DFT results

vdW-DF predicts that CrSi (P213) (+1.5% biaxial strain in the (110) plane) (remark: doubtful: the average over energy may be far from the value at the Fermi level itself, and can even change the other way) has a density of states within about 0.2 eV of the Fermi level of 1.077 states/eV per atom.
EV93 predicts that TaNiGa (Cmcm) (-3% biaxial strain in the (010) plane, other dimensions held) has a density of states within about 0.2 eV of the Fermi level of 0.413 states/eV per atom.